Calculated properties

Th$_2$CAs (space group #166), element: C / DFT (r2SCAN) / mean screening shift of the C 1s core level -1.52 eV